DFT results

Task: estimate the PBEsol on rescaled r2SCAN geometries result for an interstitial sulfur atom in CTi (space group Fm-3m) (S on the C site with the host atom pushed off it, p(H2S) = p(H2) = 1 bar, assuming no compound formation) (remark: not checked against measurements; the lowest interstitial has a host atom off its site, which may take a high barrier to reach; in the undisturbed crystal it would dissolve less, bind to vacancies much more strongly and perhaps move faster).
Answer: base-10 logarithm of the solid solubility of sulfur at 100 °C in atoms per matrix atom -40.5, base-10 logarithm of the solid solubility of sulfur at 400 °C in atoms per matrix atom -23.3 and base-10 logarithm of the solid solubility of sulfur at 800 °C in atoms per matrix atom -15.2